Task: estimate the one-shot HSE06 on r2SCAN+rVV10 orbitals and geometries result for a free-standing (111) slab of monoclinic (P21/c) Hf₀.₅Zr₀.₅O₂ with 6 cation layers (Hf and Zr in alternate planes, bare, doped with 1 Ti for Hf per 49 Å² cell, dopants in the second cation layer) (remark: the same calculation in r2SCAN+rVV10 missed its lab check).
Answer: dopant segregation energy from the center of the film (negative when segregation is favored) -0.188 eV per Ti

Q: What does LDA on r2SCAN+rVV10 geometries give for a free-standing (111) slab of monoclinic (P21/c) HfO₂ with 6 cation layers (no adsorbates, 1 Ti_Hf per 49 Å² supercell, dopants in the second cation plane) (remark: the same calculation in r2SCAN+rVV10 missed its lab check)?
A: The dopant segregation energy from the center of the film (negative when segregation is favored) is -0.138 eV per Ti.